Computed values

[r2SCAN-D4/SMD//B3LYP-D4] aqueous SiH3-NHSiH3 + H2O reaction (Si–N cleavage, cluster model of hydrogen-rich nitride or polysilazane), 3 additional explicit water molecules, pure water, associative mechanism (remark: this method missed its lab check; a structure keeps a stray imaginary mode): Gibbs energy of the third transition state relative to the separated reactants (Si-N breaks and Si-O breaks, 25 °C) = 86.5 kJ/mol
[DD-RSH-CAM] α-quartz SiO2, Nb atom occupying a Si lattice site (remark: less sure for a partly filled d or f shell; a charge may not be stable; the carriers may be the host's own; the host's gap may be too wide; this method missed its lab check): charge-state transition level (2-/3-) referenced to the VBM = 10.74 eV, charge-state transition level (2-/3-) under the CBM = 0.19 eV
[HSE06] amorphous indium gallium zinc oxide (In:Ga:Zn = 4:2:3 in atomic ratio) with interstitial hydrogen, sample #6 (168 atoms), Fermi level at the CBM, relative to ½H2 (remark: a learned potential made the glass; the activation energy is too high, to judge by measurements): formation energy of the most stable site plus percolation barrier for migration, charge +1 = 0.06 eV
[harmonic transition-state theory on r2SCAN+rVV10//rev-vdW-DF2] the reaction Mo((CH3)3CN)2(N(CH3)2)2* → Mo((CH3)3CN)2(N(CH3)2)* + N(CH3)2* on Mo(111) (remark: the same calculation in rev-vdW-DF2 missed its lab check on barriers): log10 of the forward rate constant in s⁻¹ at 200 °C = 10.0, log10 of the forward rate constant in s⁻¹ at 300 °C = 10.5, log10 of the forward rate constant in s⁻¹ at 400 °C = 10.9, log10 of the backward rate constant in site⁻¹ s⁻¹ at 300 °C and unit coverages = -6.8, log10 of the fraction of gas-phase collisions with the surface that lead to reaction at 300 °C = 0.0
[r2SCAN] NiAl (Pm-3m), Ta on Ni's site (remark: not checked against measurements): dissolution energy of Ta with elemental bulk Ta and Ni as reference states = 3.02 eV
[r2SCAN+rVV10] vacancy-compensated Mg-doped Hf0.5Zr0.5O2 (monoclinic, P21/c) with 3.12% Mg on cation sites and 1.56% vacancies on O sites, in-plane lattice fixed to the polar phase's (111) plane at 0% biaxial strain, most stable orientation of this phase, one Zr16Hf15MgO63 special quasirandom structure (remark: the monoclinic phase is strongly distorted): volume per cation site = 35.16 Å³, average in-plane normal stress, (σ1 + σ2)/2, tension positive = 3.3 GPa
[rev-vdW-DF2] single Mn atom adsorbed on the bare (-111) surface of monoclinic HfO2, before reaction with the surface (remark: the same calculation in r2SCAN+rVV10 missed its lab check; rests on an intact structure that is metastable against reacting with the surface): binding energy relative to the free atom (positive = bound) = 1.29 eV
[r2SCAN] amorphous In-Ga oxide (In:Ga = 1:1), Ga atom (bonded to 4 O; 3.56 Å from the defect) at an O vacancy holding one H (charge -1; as H on metal; the missing O was bonded to 3 In and 1 Ga; nearest metals Ga at 1.7 Å, In at 1.8 Å, In at 2.5 Å, Ga at 3.6 Å and Ga at 3.7 Å) (remark: such values missed their lab check; a learned potential made the glass; metals trap two of the electrons, and in HSE06 such forms are almost never as stable as charge +1): C_Q (e²qQ/h) of ⁷¹Ga = 10.4 MHz, EFG asymmetry parameter η = 0.75
[transition-state theory on CCSD(T)//PBE0-D3(BJ)] the gas-phase reaction GeMe4 + NH3 → GeMe3(NH2) + CH4 (remark: not checked against measurements; the barrier from the reactants' complex may be much higher): log10 k_eff (s⁻¹) per molecule at 100 Pa co-reactant pressure and 200 °C = -23.0, log10 k_eff (s⁻¹) per molecule at 100 Pa co-reactant pressure and 300 °C = -18.4, log10 k_eff (s⁻¹) per molecule at 100 Pa co-reactant pressure and 400 °C = -15.1
[RPBE//r2SCAN+rVV10] bare (100)-oriented MgO substrate, etch step Cl2(g) → Cl (on 1 Mg) + Cl (on 1 O) (Cl2 breaking its Cl-Cl bond), A_cell = 1.41 nm² (remark: not checked against measurements): ΔE_ads prior to reaction (< 0 when bound) = -0.29 eV, product energy minus the sum of the isolated reactant energies = 0.57 eV
[HSE06] 4H-SiC (P63mc), Cu atom occupying a C lattice site, Wyckoff 2a site, 4-fold coordinated by Si, mean neighbour distance 1.89 Å (remark: this method missed its lab check on levels): luminescence band width at 300 K for capture of a hole by the defect with charge 0 = 0.45 eV
[RPBE] Ru at the Σ11 (113)[1-10] symmetric tilt grain boundary of fcc Ir, Γ = 1/0.86 atoms/nm² (remark: only its sign in r2SCAN was checked against measurements): change in ideal work of separation per segregant atom, Rice-Wang thermodynamic model, segregant at its most favourable site on either fracture surface (negative if embrittling) = -0.04 eV
[ωB97M-V//ωB97X-D3(BJ)] gas-phase dissociation Ir(allyl)(CO) → Ir(CO) + allyl (remark: not checked against measurements): bond dissociation energy at 0 K = 2.88 eV
[r2SCAN+rVV10] isolated W atom on a suspended pristine 1T-HfSe2 monolayer, at the first-order saddle point of the penetration path: out-of-plane distance from the centre plane of the sheet = 0.31 Å, QTAIM charge of W = 0.29 e, Hirshfeld magnetic moment of W = 0.00 Bohr magnetons, net spin moment = 0 Bohr magnetons, distance of closest approach between W and Se atoms = 2.47 Å, distance of closest approach between W and Hf atoms = 2.56 Å
[r2SCAN-D4//PBE0-D3(BJ)] gas-phase reaction CH2ICHO → CH2CO + HI (remark: not checked against measurements): enthalpy change for the reaction at 298 K = 47.6 kJ/mol
[HSE06 ΔSCF on r2SCAN geometries] amorphous InGaZnO_x (In/Ga/Zn molar ratio 3/1/1), O atom (neighbours Ga at 2.01 Å (which has 5 O), In at 2.20 Å (5 O), In at 2.20 Å (5 O), In at 2.27 Å (5 O)), non-defective cell, melt-quench realization 3 (remark: not checked against measurements; a learned potential made the glass): core-electron binding energy shift ΔCEBE of O 1s from the O mean in the defect-free film = -0.07 eV
[r2SCAN+rVV10//rev-vdW-DF2] reaction Rh(CH2CHCH2)3* + O* → Rh(CH2CHCH2)2* + CH2CHCH2O* on Rh(111) precovered with 10.2 O per nm², slab cell with a surface area of 1.57 nm² (remark: the same calculation in rev-vdW-DF2 missed its lab check on clean surfaces' barriers; only an estimate, as no saddle converged; the slab's lower magnetic state isn't used; the clean surface's cell may differ in width; the clean surface's value is doubtful; it binds differently on the clean surface): transition-state energy relative to that on the clean surface, both referenced to the gas phase = 1.63 eV
[r2SCAN+rVV10] initially bare Al(110), after adsorbing 13.3 I per nm², 0.90 nm² cell (remark: a rebuilt layer, which a real surface needn't reach; from a provisional projection): average back-bond ICOHP to Al before surface modification (bonds that stay intact, surface Al that receives 1 added I) = -1.80 eV, post-modification mean ICOHP of surviving Al-Al back bonds at surface Al bonded to 1 added I = -2.39 eV
[HSE06] β-Si3N4, C atom occupying a N lattice site complexed with a B atom occupying a Si lattice site, lowest-energy structure taken separately for each charge (remark: the supercell may bias an open shell's anisotropy; not checked against measurements): Fermi level above EV at which the stable charge state changes between +1 and 0, for a hydrostatic volume change of -1.5% = 1.059 eV, Fermi level above EV at which the stable charge state changes between +1 and 0, for a hydrostatic volume change of +1.5% = 1.225 eV, (+1/0) charge transition level above the VBM at -2% biaxial strain in the (001) plane = 0.854 eV, (+1/0) charge transition level above the VBM at +2% biaxial strain in the (001) plane = 1.471 eV, defect level E(+1/0) − Ev in the most stable orientation, uniaxially stressed along [100] to -1% strain = 1.125 eV, defect level E(+1/0) − Ev in the most stable orientation, uniaxially stressed along [100] to +1% strain = 1.204 eV
[PBEsol on HSE06 geometries] 2H-AlN, P atom occupying a N lattice site, charge +3, spin 1/2, about C1 symmetry, nucleus: Al with 4 N at 1.87 to 1.91 Å, 4.98 Å from the atom with the most spin (remark: a lower, rearranged state exists; the isotropic part lacks core polarization): ²⁷Al isotropic hyperfine coupling constant = 8.79 MHz, b(²⁷Al) = (A∥ − A_iso)/2 = 2.16 MHz
[HSE06] an O vacancy near the interface of amorphous Al2O3 on amorphous InGaZn4O7, 5.0 Å into the amorphous InGaZn4O7 from interface 2, at a site bonded to 1 Ga + 3 In + 1 Zn (remark: one site in one model; the glass itself may hold the carrier; not converged with the cell's size; a lower structure may be missing; this method missed its lab check): +2/0 CTL referenced to the VBM of amorphous InGaZn4O7 = 2.38 eV, trap depth below the conduction band of amorphous InGaZn4O7, +2/0 transition = 0.09 eV, +2/0 CTL referenced to the VBM of amorphous Al2O3 = 2.63 eV, trap depth below the conduction band of amorphous Al2O3, +2/0 transition = 2.81 eV
[rev-vdW-DF2] Al(acac) adsorbed on Al-terminated RuAl(100), acac: acetylacetonate: Bader charge on the adsorbate (net) = -1.73 e, ΔΦ upon adsorption (1 adsorbate per 1.07 nm²) = 0.29 eV, ω_max of the adsorbate (harmonic) = 3048 cm⁻¹
[HSE06 on r2SCAN geometries] SrTiO3 (Pm-3m), cubic perovskite structure, in shear on (001) along [100], other stresses relaxed (remark: in r2SCAN the structure is unstable, or nearly so, even before it's strained; on a coarse k-mesh that may miss the band edges): band gap at the r2SCAN maximum stress = 1.38 eV
[r2SCAN+rVV10] hydroxylated rutile SnO2(110), with 4.7 terminal OH and 4.7 bridging OH per nm², reaction O-H* + InCl3 → O-InCl2* + HCl (first ligand exchange), 1.29 nm² cell (remark: other bonds change too; sensitive to the slab's thickness): d(H–Cl) at the TS (bond formed) = 1.42 Å, d(In–O) at the TS (bond formed) = 2.13 Å, d(O–H) at the TS (bond cleaved) = 1.41 Å, d(In–Cl) at the TS (bond cleaved) = 2.74 Å, lower bound on ν_imag at the transition state = 222 cm⁻¹